DFT results

Formula; Symmetry; System; Method; Result
CsS4SiTm; P212121, #19; T = 600 K; r2SCAN+rVV10; "phononic part of the thermal conductivity 0.57 W/(m·K); lattice thermal conductivity κ_l in the absence of isotopic disorder 0.57 W/(m·K); polycrystalline lattice thermal conductivity (100 nm grain size) 0.53 W/(m·K); phononic thermal diffusivity 0.37 mm²/s; volumetric heat capacity at constant volume 1.54 MJ/(m³ K); anharmonic phonon line width in % of frequency (heat-capacity-weighted average) 4.9"
orthorhombic perovskite sodium magnesium hydride; -; T = 300 K; r²SCAN; "lattice thermal conductivity along the a axis 6.3 W/(m·K); phonon thermal conductivity along b 6.2 W/(m·K); c-axis phonon thermal conductivity k_ph 5.5 W/(m·K)"
CuNd3S7Si; P63, #173; T = 600 K; r²SCAN; "lattice thermal conductivity along the a axis 1.2 W/(m·K); phonon thermal conductivity along b 1.2 W/(m·K); c-axis phonon thermal conductivity k_ph 1.6 W/(m·K)"
LuRbSe2; R-3m, #166; T = 300 K; r2SCAN+rVV10; "lattice thermal conductivity along the a axis 4.0 W/(m·K); phonon thermal conductivity along b 4.0 W/(m·K); c-axis phonon thermal conductivity k_ph 2.4 W/(m·K)"
HfLa2O5; Cmcm, #63; T = 300 K; r²SCAN; "phononic part of the thermal conductivity 5.6 W/(m·K); lattice thermal conductivity κ_l in the absence of isotopic disorder 5.6 W/(m·K); polycrystalline lattice thermal conductivity (100 nm grain size) 4.0 W/(m·K); phononic thermal diffusivity 2.9 mm²/s; volumetric heat capacity at constant volume 1.95 MJ/(m³ K); anharmonic phonon line width in % of frequency (heat-capacity-weighted average) 2.5"
CaCrLaO6Ti; Pc, #7; T = 600 K; r2SCAN+U; "phononic part of the thermal conductivity 2.8 W/(m·K); lattice thermal conductivity κ_l in the absence of isotopic disorder 2.8 W/(m·K); polycrystalline lattice thermal conductivity (100 nm grain size) 2.3 W/(m·K); phononic thermal diffusivity 0.84 mm²/s; volumetric heat capacity at constant volume 3.35 MJ/(m³ K); anharmonic phonon line width in % of frequency (heat-capacity-weighted average) 5.0"
Au3BiO6; C2/m, #12; T = 300 K; r²SCAN; "lattice thermal conductivity along the a axis 3.4 W/(m·K); phonon thermal conductivity along b 4.9 W/(m·K); c-axis phonon thermal conductivity k_ph 2.2 W/(m·K)"
LiBaBi; P63/mmc; at 300 K; r2SCAN+rVV10; "lattice thermal conductivity along the a axis 3.4 W/(m·K); phonon thermal conductivity along b 3.4 W/(m·K); c-axis phonon thermal conductivity k_ph 2.7 W/(m·K)"
Co2O4Sr; P21/m, #11; T = 600 K; r2SCAN+U; "phononic part of the thermal conductivity 10 W/(m·K); lattice thermal conductivity κ_l in the absence of isotopic disorder 10 W/(m·K); polycrystalline lattice thermal conductivity (100 nm grain size) 7.6 W/(m·K); phononic thermal diffusivity 3.0 mm²/s; volumetric heat capacity at constant volume 3.43 MJ/(m³ K); anharmonic phonon line width in % of frequency (heat-capacity-weighted average) 1.5"
AsISe; P21/c, #14; T = 600 K; r2SCAN+rVV10; "phononic part of the thermal conductivity 0.56 W/(m·K); lattice thermal conductivity κ_l in the absence of isotopic disorder 0.57 W/(m·K); polycrystalline lattice thermal conductivity (100 nm grain size) 0.51 W/(m·K); phononic thermal diffusivity 0.41 mm²/s; volumetric heat capacity at constant volume 1.37 MJ/(m³ K); anharmonic phonon line width in % of frequency (heat-capacity-weighted average) 4.7"
AsPSr3; P21/c, #14; T = 600 K; r2SCAN+rVV10; "phononic part of the thermal conductivity 0.88 W/(m·K); lattice thermal conductivity κ_l in the absence of isotopic disorder 0.88 W/(m·K); polycrystalline lattice thermal conductivity (100 nm grain size) 0.76 W/(m·K); phononic thermal diffusivity 0.68 mm²/s; volumetric heat capacity at constant volume 1.30 MJ/(m³ K); anharmonic phonon line width in % of frequency (heat-capacity-weighted average) 4.7"
Ho3PrS6; P21/m, #11; T = 300 K; r²SCAN; "lattice thermal conductivity along the a axis 2.6 W/(m·K); phonon thermal conductivity along b 4.5 W/(m·K); c-axis phonon thermal conductivity k_ph 3.5 W/(m·K)"